{"compound": "SiO2 on Si0.75Ge0.25(110) strained to the silicon lattice", "system": "Si dangling bond (backed by three Si, a centre of the Pb family) with added SH near the interface, located in Si0.75Ge0.25, interface 2 at a distance of 0.8 Å", "method": "HSE06 hybrid DFT", "remark": "one site in one model; the site was built around H, so may be tight; a lower structure may be missing; not checked against measurements", "passivation reaction energy (negative if exothermic) exchanging atoms with orthorhombic S8 and H2 molecules (Fermi level at mid-gap of Si0.75Ge0.25) [eV]": -0.40, "passivation energy E_pass (H2S in, 1/2 H2 out, negative = exothermic) at midgap Fermi level of Si0.75Ge0.25 [eV]": 0.03}